DFT results

AM05 predicts that Al6Co4MoW [I4/mmm] has a density of states within about 0.4 eV of the Fermi energy of 0.664 states/eV per atom and a largest on-site spin moment of 0.001 μB.
TM predicts that Pt2Se7TeZr2 [P3m1] (+1% uniaxial strain along [1-100]) has a density of states within about 0.4 eV of the Fermi energy of 0.240 states/eV per atom.